First-principles data

transition-state theory on optB88-vdW//r2SCAN+rVV10 predicts that H2 adsorbed on a full inhibitor layer of 1,3-dimethylimidazol-2-ylidene (bound by IMe → C5H7N2* + ½ H2; 3.4 per nm²) on TiN (100), bare (lateral cell area 1.78 nm², under 10 Pa of gas) (remark: r2SCAN+rVV10 missed its lab check on layers' densities and losses) has a log10 of the equilibrium fractional coverage by the intact molecule at 250 °C, ignoring reactions of -7.6.
transition-state theory on rev-vdW-DF2//r2SCAN+rVV10 gives bis(acetylacetonato)dioxomolybdenum adsorbed on a full inhibitor layer of (dimethylamino)trimethylsilane (bound by SiMe3(NMe2) → SiC5H14N* + ½ H2; 2.0 per nm²), less one molecule per cell, on pristine W(110) (lateral cell area 1.48 nm², under 10 Pa of gas) (remark: not checked against measurements; with estimated vibrations) a log10 of the equilibrium fractional coverage by the intact molecule at 250 °C, ignoring reactions of 0.0.
transition-state theory on HSE06-D3(BJ)//r2SCAN+rVV10 predicts that MoCl5 adsorbed on a full inhibitor layer of bis(dimethylamino)dimethylsilane (bound by SiMe2(NMe2)2 + H* → SiC4H12N* + C2H7N; 2.0 per nm²) on amorphous MoO3 with 4.1 OH/nm² (model of the native oxide on Mo) (lateral cell area 1.46 nm², under 10 Pa of gas) (remark: not checked against measurements; a structure isn't fully relaxed; one patch of a glass that a learned potential made; with estimated vibrations) has a log10 of the equilibrium fractional coverage by the intact molecule at 400 °C, ignoring reactions of -8.4.
transition-state theory on ωB97M-V//r2SCAN+rVV10 gives tricarbonyl(trimethylenemethane)ruthenium adsorbed on a full inhibitor layer of phenol (bound by phenol + OH* → C6H5O* + H2O; 4.1 per nm²), less one molecule per cell, on a-SiO2 with an OH site density of 4.1 sites/nm² (lateral cell area 1.45 nm², under 10 Pa of gas) (remark: not checked against measurements; one patch of a glass that a learned potential made; the slab has a lower form; with estimated vibrations) a log10 of the equilibrium fractional coverage by the intact molecule at 250 °C, ignoring reactions of -7.6.
transition-state theory on r2SCAN+rVV10 gives tetrakis(dimethylamido)hafnium adsorbed on a full inhibitor layer of 1,2-ethanedithiol (bound by ethanedithiol + NH2* → C2H5S2* + NH3; 3.4 per nm²) on a-Si3N4 surface bearing 4.3 NH2 groups and 4.3 NH groups per nm² (lateral cell area 1.16 nm², under 10 Pa of gas) (remark: not checked against measurements; one patch of a glass that a learned potential made; the reference layer relaxed to a lower form; the slab has a lower form; with estimated vibrations) a log10 of the equilibrium fractional coverage by the intact molecule at 250 °C, ignoring reactions of -8.3.
transition-state theory on optB88-vdW//r2SCAN+rVV10 gives H2O adsorbed on a full inhibitor layer of 1,3-dimethylimidazol-2-ylidene (bound by IMe → C5H7N2* + ½ H2; 3.4 per nm²) on pristine Cu(111) (lateral cell area 1.48 nm², under 10 Pa of gas) (remark: r2SCAN+rVV10 missed its lab check on layers' densities and losses) a log10 of the equilibrium fractional coverage by the intact molecule at 250 °C, ignoring reactions of -6.6.
transition-state theory on r2SCAN+rVV10 predicts that HfCl4 adsorbed on a full inhibitor layer of pyridine (bound by pyridine → C5H4N* + H*; 3.8 per nm²), less one molecule per cell, on bare C54-TiSi2(001) slab (lateral cell area 1.57 nm², under 10 Pa of gas) (remark: not checked against measurements; the slab has a lower form; with estimated vibrations) has a log10 of the equilibrium fractional coverage by the intact molecule at 250 °C, ignoring reactions of 0.0.
transition-state theory on ωB97M-V//r2SCAN+rVV10 predicts that tetrakis(dimethylamido)hafnium adsorbed on a full inhibitor layer of butanethiol (bound by BuSH → C4H9S* + H*; 0.8 per nm²) on bare amorphous HfO2 substrate (lateral cell area 1.19 nm², under 10 Pa of gas) (remark: not checked against measurements; one patch of a glass that a learned potential made; with estimated vibrations) has a log10 of the equilibrium fractional coverage by the intact molecule at 250 °C, ignoring reactions of 0.0.
transition-state theory on rev-vdW-DF2//r2SCAN+rVV10 gives WCl5 adsorbed on a full inhibitor layer of acetylacetone (enol) (bound by Hacac + OH* → C5H7O2* + H2O; 3.6 per nm²), less one molecule per cell, on a-Al2O3 with an OH site density of 7.2 sites/nm² (lateral cell area 1.11 nm², under 10 Pa of gas) (remark: not checked against measurements; one patch of a glass that a learned potential made; the slab has a lower form; with estimated vibrations) a log10 of the equilibrium fractional coverage by the intact molecule at 400 °C, ignoring reactions of -6.8.
transition-state theory on rev-vdW-DF2//r2SCAN+rVV10 gives tetrakis(dimethylamido)hafnium adsorbed on a full inhibitor layer of octylphosphonic acid (bound by OctPO3H2 → PC8H18O3* + ½ H2; 5.7 per nm²) on pristine Ru(0001) (lateral cell area 1.57 nm², under 10 Pa of gas) (remark: not checked against measurements; with estimated vibrations) a log10 of the equilibrium fractional coverage by the intact molecule at 250 °C, ignoring reactions of -11.1.
transition-state theory on rev-vdW-DF2//r2SCAN+rVV10 gives bis(ethylcyclopentadienyl)ruthenium adsorbed on a full inhibitor layer of (dimethylamino)trimethylsilane (bound by SiMe3(NMe2) + H* → SiC3H9* + C2H7N; 3.3 per nm²) on Si0.5Ge0.5(100) with OH on each dimer's Si and H on its Ge, on alternate sides of the row (lateral cell area 1.22 nm², under 10 Pa of gas) (remark: not checked against measurements; one random arrangement of the alloy; with estimated vibrations) a log10 of the equilibrium fractional coverage by the intact molecule at 250 °C, ignoring reactions of -10.5.
transition-state theory on rev-vdW-DF2//r2SCAN+rVV10 predicts that MoO2Br2 adsorbed on disordered RuO2 layer on Ru(0001), with 3.8 OH per nm² (a model of ruthenium's native oxide) (1.57 nm² cell, gas at 10 Pa) (remark: not checked against measurements; includes a change of the surface's moments; its electronic state is in doubt; one patch of a glass that a learned potential made; the adsorbed molecule has a nearly broken bond) has a log10 of the equilibrium fractional coverage by the intact molecule at 250 °C, ignoring reactions of -0.1.
transition-state theory on r2SCAN+rVV10 predicts that RuO4 adsorbed on Si(110), with one H on each top Si atom (1.25 nm² cell, gas at 10 Pa) (remark: not checked against measurements; a lower, reacted state exists; an electron probably moves on adsorption) has a log10 of the equilibrium fractional coverage by the intact molecule at 250 °C, ignoring reactions of -8.3.
transition-state theory on ωB97M-V//r2SCAN+rVV10 predicts that bis(acetylacetonato)dioxomolybdenum adsorbed on hydroxylated ZrO2(-111) in the monoclinic phase, with 4.5 bridging OH/nm² (lateral cell area 1.33 nm², under 10 Pa of gas) (remark: not checked against measurements; includes a rearrangement of the surface) has a log10 of the equilibrium fractional coverage by the intact molecule at 250 °C, ignoring reactions of 0.0.
transition-state theory on rev-vdW-DF2//r2SCAN+rVV10 predicts that MoCl5 adsorbed on a full inhibitor layer of (dimethylamino)dimethyl(octyl)silane (bound by SiMe2(nOct)(NMe2) → SiC12H28N* + ½ H2; 2.6 per nm²) on pristine Mo(110) (lateral cell area 1.54 nm², under 10 Pa of gas) (remark: not checked against measurements; each molecule is taken to wait as the bound ion; the adsorbed precursor is ionized, so this holds only at about one per cell; with estimated vibrations) has a log10 of the equilibrium fractional coverage by the intact molecule at 400 °C, ignoring reactions of 0.0.
transition-state theory on r2SCAN+rVV10 gives MoCl5 adsorbed on a full inhibitor layer of (dimethylamino)trimethylsilane (bound by SiMe3(NMe2) → SiC5H14N* + H*; 2.7 per nm²) on CoSi2(111) (bare, Si-Co-Si termination) (lateral cell area 1.10 nm², under 10 Pa of gas) (remark: not checked against measurements; the adsorbed precursor is ionized, so this holds only at about one per cell; with estimated vibrations) a log10 of the equilibrium fractional coverage by the intact molecule at 400 °C, ignoring reactions of -5.3.
transition-state theory on rev-vdW-DF2//r2SCAN+rVV10 predicts that tricarbonyl(trimethylenemethane)ruthenium adsorbed on a full inhibitor layer of (dimethylamino)trimethylsilane (bound by SiMe3(NMe2) → SiC5H14N* + ½ H2; 2.0 per nm²) on pristine Rh(111) (lateral cell area 0.99 nm², under 10 Pa of gas) (remark: not checked against measurements; its electronic state is in doubt; r2SCAN+rVV10's magnetism here may be an artefact; with estimated vibrations) has a log10 of the equilibrium fractional coverage by the intact molecule at 250 °C, ignoring reactions of -8.1.
transition-state theory on r2SCAN+rVV10 predicts that tetrakis(dimethylamido)hafnium adsorbed on a full inhibitor layer of (dimethylamino)trimethylsilane (bound by SiMe3(NMe2) + H* → SiC3H9* + C2H7N; 2.5 per nm²) on amorphous Si2N2O (1.7 NH2/nm², 3.4 OH/nm², 3.4 NH/nm²) (lateral cell area 1.18 nm², under 10 Pa of gas) (remark: not checked against measurements; one patch of a glass that a learned potential made; the slab has a lower form; with estimated vibrations) has a log10 of the equilibrium fractional coverage by the intact molecule at 250 °C, ignoring reactions of -9.5.
transition-state theory on r2SCAN+rVV10 predicts that H2 adsorbed on Cu2O(100) with 5.6 bridging OH per nm² (a model of copper's native oxide), carrying the product of O-H* + Ru(dmpd)2 → O-Ru(dmpd)* + Hdmpd (lateral cell area 1.43 nm², under 10 Pa of gas) (remark: not checked against measurements; a bond of the adsorbed molecule is much longer than in the gas; the precursor's own reaction is doubtful; the reference surface relaxed to a lower form) has a log10 of the equilibrium fractional coverage by the intact molecule at 250 °C, ignoring reactions of -9.0.
transition-state theory on optB88-vdW//r2SCAN+rVV10 predicts that tricarbonyl(trimethylenemethane)ruthenium adsorbed on a full inhibitor layer of aniline (bound by aniline + OH* → C6H6N* + H2O; 3.6 per nm²) on (0001) surface of wurtzite CoO bearing 5.7 bridging OH groups per square nanometre, representing cobalt native oxide (lateral cell area 1.40 nm², under 10 Pa of gas) (remark: not checked against measurements; this method nearly closes the oxide's gap; with estimated vibrations) has a log10 of the equilibrium fractional coverage by the intact molecule at 250 °C, ignoring reactions of -6.6.
transition-state theory on r2SCAN+rVV10 gives MoF6 adsorbed on NiAl (110), bare (lateral cell area 0.92 nm², under 10 Pa of gas) (remark: not checked against measurements; the adsorbed molecule has a nearly broken bond) a log10 of the equilibrium fractional coverage by the intact molecule at 250 °C, ignoring reactions of 0.0.
transition-state theory on HSE06-D3(BJ)//r2SCAN+rVV10 gives Si2H6 adsorbed on bare Ge(100), with buckled dimers (p(2×2)) (1.28 nm² cell, gas at 10 Pa) (remark: not checked against measurements) a log10 of the equilibrium fractional coverage by the intact molecule at 250 °C, ignoring reactions of -4.8.